Task: estimate the DSH result for tetragonal LaYAl2O6 (lanthanum yttrium aluminum oxide) (space group P4/mmm, No. 123) (superlattice with a 2 + 2 repeat) (remark: doubtful: the result may have an error that comes from the set-up or the analysis).
Answer: threshold energy for strong absorption (10 per micrometer) 7.079 eV, refractive index n (λ = 193 nm) 2.359 and extinction coefficient k at 193 nm 0.004

Q: What does r2SCAN+rVV10 give for monoclinic Pb3SnSeSTe2 (space group Pm, No. 6) (superlattice with a 2 + 2 repeat) (remark: doubtful: the cells may differ in a second way, such as a distortion that only some of them made, so their differences needn't come from the stated change)?
A: The threshold energy for strong absorption (10 per micrometer) is 1.354 eV, the R(589 nm) is 55.48 %, the refractive index n (λ = 589 nm) is 5.698 and the extinction coefficient k at 589 nm is 2.516.